Computed values

Within PET-OMat-S (machine-learned potential), CsK3AuCl3 (space group Pm-3m) (-3% biaxial strain in the (111) plane) is found to have an elastic strain energy of 4.297 meV per atom and a mean in-plane normal stress in the tension-positive convention of -0.617 GPa.

Within r2SCAN, Cu1 Sr2 (space group Pnnm, no. 58) is found to have a formation enthalpy of 0.04 eV/atom.

Within PBEsol, SrRuO3 (space group Imma) is found to have a magnetization M of 0.35 Bohr magnetons per atom. In experiments on SrRuO3 (orthorhombic perovskite, Pnma), the saturation moment per atom is 0.28 μB.

MgCuAl (space group Imma) (at 20 GPa) was studied in HSE06, where its atomic volume equals 13.5 Å^3/atom.

Within PET-OMAD-S (machine-learned potential), Cu4 Mo1 Rh1 (space group F-43m, no. 216) (remark: without LO-TO splitting) is found to have a highest optical phonon frequency at Γ of 416 cm⁻¹.

Within HSE06, Co3 Ge1 (space group I4/mmm, no. 139) is found to have a magnetization M of 1.21 Bohr magnetons per atom.

C1 N1 V2 Zr2 (space group P2/m, no. 10) was studied in PBEsol, where its atomic volume equals 13.3 Å^3/atom.

Within r²SCAN+D3(BJ), Al1 S1 Si1 (space group R-3m, no. 166) (+0.75% equibiaxial strain in (0001)) is found to have an out-of-plane strain ε⊥ for the (0001) orientation of -0.492 %.

Ge5 Sn1 (space group P63mc, no. 186) was studied in PBEsol, where its formation enthalpy equals 0.05 eV/atom.

Within PBEsol, Ba2ZnNAs (space group P21/m) (remark: doubtful) is found to have an electron effective mass m* of 0.63 mₑ.

Within PET-OMat-S (machine-learned potential), InGaB2N4 (space group I-42m) is found to have a Voigt–Reuss–Hill shear modulus of 134.5 GPa, a Young's modulus E in the Hill approximation of 334.7 GPa, an elastic stiffness c11 of 337.3 GPa, an elastic stiffness c12 of 144.0 GPa, an elastic stiffness c13 of 147.7 GPa and an elastic stiffness c33 of 420.8 GPa.

Within r2SCAN, Ba1 O4 Pb1 Sn1 (space group Cmcm, no. 63) is found to have a formation enthalpy of -2.00 eV/atom.